DFT results

crystal & functional & interfacial work of separation [J m⁻²] & shortest distance across the interface [angstrom] & interface dipole (ID) [eV] \\
\hline
Fm-3m SrF2(110) on Pm-3m KZnF3(110) & r²SCAN+rVV10 & 0.629 & 2.41 & -1.79 \\